MgZnO2 (space group C2/m), +1% uniaxial strain along [010] by r²SCAN => distance from zinc to the furthest atom in its first coordination sphere 2.145 Å, average transverse strain -0.243 %
ZnSiO3 (space group Cm), +2% biaxial strain in the (001) plane by GGA-PBEsol => distance from zinc to the furthest atom in its first coordination sphere 2.121 Å, εzz (z normal to the (001) plane) -1.112 %
Sn5ZnO6 (space group Pmm2, no. 25), uniaxial strain ∥ [010]: +1% by r²SCAN+D3(BJ) => distance from zinc to the furthest atom in its first coordination sphere 2.032 Å, average transverse strain -0.447 %
Zn4SSe2Te (space group Pmm2, no. 25), uniaxial strain ∥ [100]: -1% by GGA-PBEsol => distance from zinc to the furthest atom in its first coordination sphere 2.573 Å, average transverse strain 0.288 %
Zn3STe2 (space group C222, no. 21), under biaxial strain of -1.2% in the (001) plane by GGA-PBEsol => distance from zinc to the furthest atom in its first coordination sphere 2.605 Å, εzz (z normal to the (001) plane) 1.366 %
Cd3ZnSe4 (space group Pm), +0.8% uniaxial strain along [100] by r²SCAN => distance from zinc to the furthest atom in its first coordination sphere 2.515 Å, average transverse strain -0.245 %
MgCd4Zn3O8 (space group Pm, no. 6), uniaxial strain ∥ [001]: -2.4% by r²SCAN => distance from zinc to the furthest atom in its first coordination sphere 1.999 Å, average transverse strain 0.963 %
ordered Cd0.2Zn0.8O (space group Cm, no. 8), under biaxial strain of -0.8% in the (001) plane by GGA-PBEsol => distance from zinc to the furthest atom in its first coordination sphere 1.984 Å, εzz (z normal to the (001) plane) 1.121 %